crystal  system  functional  remark  bulk energy difference ΔE, parent phase minus monoclinic (P21/c) phase [meV per cation]
vacuum-separated ZrO2 (010) slab containing 6 cation planes and constructed from the nonpolar orthorhombic structure (space group Pbcn)  orientation given in the axes of a 5.0 × 5.6 × 5.2 Å cell, both faces clean  r2SCAN+rVV10  not checked against measurements  142.5
free-standing Hf0.5Zr0.5O2 slab (parent phase: antipolar orthorhombic Pbca, orientation: (001), cation layers: 2)  indexing cell: 10.0 × 5.2 × 5.1 Å, cation order: alternating Hf/Zr planes, adsorbates: none  PBEsol on r2SCAN+rVV10 geometries  not checked against measurements  41.1
a free-standing (001) film of 6 cation layers cut from polar orthorhombic (Pca21) HfO2  polar axis c, with 2 × (OH⁻ added on the positive face and H⁺ added on the negative face) per 26 Å² cell, faces named by its polarization as cut  one-shot HSE06 on r2SCAN+rVV10 orbitals and geometries  not checked against measurements  71.9